compound  system  functional  Hirshfeld charge on the As atom [e]  Hirshfeld charge on the hydroxo ligand [e]  least positive Hirshfeld charge on one isopropoxo ligand [e]  most positive Hirshfeld charge on one isopropoxo ligand [e]  Hirshfeld spin population on the As atom  Hirshfeld spin population on the hydroxo ligand
gaseous As(OH)(OiPr)2⁺  doublet, cation of: hydroxydiisopropoxyarsine  ωB97X-D3(BJ)  0.69  0.02  0.13  0.16  0.44  0.14